oxygen vacancy (V_O) in low-density amorphous InGaZnO₄ (ρ = 5.24 g/cm³), 168-atom supercell, sample 2, EF at the CBM, referenced to ½O₂ | r2SCAN meta-GGA (remark: a learned potential made the glass; not checked against measurements) | formation energy at the most stable site in charge state +2 2.12 eV | formation energy at the most stable site in charge state 0 2.45 eV